Computed values

1. Rh2AuIn [#123]: mBEEF density of states within about 0.4 eV of the Fermi level 0.824 states/eV per atom
2. TiO [#189], Zn_{Ti} (6-fold site), on 1 of 18 sublattice sites: GGA-PBEsol density of states within about 0.4 eV of the Fermi level 0.187 states/eV per atom
3. cubic Laves phase YCo2, Sr_{Y}, dopant: Sr, 6.25%: GGA-PBEsol density of states within about 0.4 eV of the Fermi level 1.210 states/eV per atom, spin polarisation near the Fermi level -55.10 %, net spin moment of the cell 30.49 μB, largest spin moment on one atom 1.204 μB
4. TiNbMo2 [#225]: SG4 density of states within about 0.4 eV of the Fermi level 1.188 states/eV per atom
5. Hf4TaSe5Te5 [#156]: HSE06+D3(BJ) density of states within about 0.4 eV of the Fermi level 0.228 states/eV per atom
6. HfFeB4 [#65], S_{B} (site 2 of 3), on 1 of 16 sublattice sites: SG4 density of states within about 0.4 eV of the Fermi level 0.374 states/eV per atom
7. NbRh [#51], In_{Rh} (site 1 of 2), on 1 of 12 sublattice sites: HSE06 density of states within about 0.4 eV of the Fermi level 0.657 states/eV per atom
8. Ti6PdBi [Pm-3], neutral Bi vacancy, 32-atom cell: HSE06 density of states within about 0.4 eV of the Fermi level 0.786 states/eV per atom
9. La6RhZn2 [P-62m], neutral Rh interstitial, 27-atom cell: HSE06 density of states within about 0.4 eV of the Fermi level 0.928 states/eV per atom
10. Zr4AuSnC2 [#187], neutral V_{Zr} (site 2 of 2), supercell size: 32 atoms: r2SCAN+SOC density of states within about 0.4 eV of the Fermi level 0.467 states/eV per atom
11. Ti2NbP [#63]: N12 density of states within about 0.4 eV of the Fermi level 0.742 states/eV per atom
12. Zr2VPdN [#123]: r2SCAN+D3(BJ)-ATM (remark: doubtful: the cells may be in different spin or electronic states, so their differences needn't come from the stated change) density of states within about 0.4 eV of the Fermi level 0.811 states/eV per atom
13. MgHfNiZn [#216], In_{Mg}, on 1 of 8 sublattice sites: GGA-PBEsol density of states within about 0.4 eV of the Fermi level 0.481 states/eV per atom
14. Fe2PtAl3 [#123], neutral V_{Fe}, supercell size: 24 atoms: MN15-L density of states within about 0.4 eV of the Fermi level 0.639 states/eV per atom, spin polarisation near the Fermi level -51.82 %, net spin moment of the cell 13.79 μB, largest spin moment on one atom 2.452 μB
15. In2GeSTe2 [P3m1]: GGA-PBEsol density of states within about 0.4 eV of the Fermi level 0.407 states/eV per atom
16. cubic VN: LDA density of states within about 0.4 eV of the Fermi level 0.826 states/eV per atom
17. ScZr3Zn8 [P3m1]: r2SCAN+SOC density of states within about 0.4 eV of the Fermi level 0.870 states/eV per atom
18. TiTaGe [#139], Nb_{Ta}, on 1 of 10 sublattice sites: SCAN density of states within about 0.4 eV of the Fermi level 0.578 states/eV per atom
19. IrRhNi2Al4 [#123], Cu_{Ni}, on 1 of 8 sublattice sites: LDA density of states within about 0.4 eV of the Fermi level 0.382 states/eV per atom
20. Ti5Pt3 [#65], Pd_{Pt} (next to 4 Pt and 8 Ti), on 1 of 12 sublattice sites: r²SCAN density of states within about 0.4 eV of the Fermi level 1.166 states/eV per atom
21. MgY8S4 [C2/m], neutral Mg-on-Y antisite (site 1 of 2), 26-atom cell: LDA density of states within about 0.4 eV of the Fermi level 0.760 states/eV per atom
22. HfTi5Nb2N8 [#139], Mo_{Ti} (site 1 of 2), on 1 of 10 sublattice sites: r2SCAN-L density of states within about 0.4 eV of the Fermi level 0.446 states/eV per atom
23. BaLaZn4 [#191]: LDA density of states within about 0.4 eV of the Fermi level 0.805 states/eV per atom
24. TaPd6Cu5 [#65]: r2SCAN+SOC density of states within about 0.4 eV of the Fermi level 0.337 states/eV per atom